DFT results

Task: estimate the r2SCAN meta-GGA result for KMnTe2 (space group I-4m2).
Answer: density 4.31 g/cm³, energy above competing phases 127 meV/atom, cohesive energy 2.90 eV/atom and states at Fermi level 0.38 per eV per atom

Task: estimate the r2SCAN+rVV10 result for rocksalt ScN (space group Fm-3m, no. 225).
Answer: density 4.33 g/cm³, energy above competing phases -289 meV/atom and cohesive energy 6.76 eV/atom
When ScN (Fm-3m) is measured, the density is 4.34 g/cm³ (NaCl type, 298 K) and the cohesive energy is 6.7 eV per atom (rock-salt).

Task: estimate the r2SCAN+rVV10 result for CsAgTe (space group P-1) (no spin).
Answer: density 5.29 g/cm³ and cohesive energy 2.89 eV/atom

Task: estimate the r2SCAN meta-GGA result for the sodium tantalum tungsten sulfide NaTaWS4 (space group Pmmn, no. 59).
Answer: density 6.25 g/cm³, energy above competing phases -19 meV/atom and cohesive energy 5.32 eV/atom